Calculations on NaInW2O8 (sodium indium double tungstate) [P2/c] (P2/c order with 100% unlike pairs) with PBEsol0 (remark: doubtful: it includes the strain energy of another functional's geometry) yield an energy difference ΔE with respect to the P2/c arrangement having 0% dissimilar-atom pairs of 7.524 meV/atom.